DFT results

BaPtGe2 in R-3m
functional: WC
calculated Eg: 0.00 eV

Co5RhPt2 in P3m1
functional: MACE-MPA-0 (machine-learned potential)
formation energy per atom: 0.04 eV per atom